First-principles data

Formula	Symmetry	Theory	Result
AgRhSe2	R-3m, no. 166	r²SCAN	mean Bader basin volume V_Bader of Ag 27.7 Å^3; mean Bader basin volume V_Bader of Rh 15.4 Å^3; mean Bader basin volume V_Bader of Se 23.1 Å^3
AgIn4Sn	Fddd	r²SCAN	mean Bader basin volume V_Bader of Ag 22.5 Å^3; mean Bader basin volume V_Bader of In 24.8 Å^3; mean Bader basin volume V_Bader of Sn 27.9 Å^3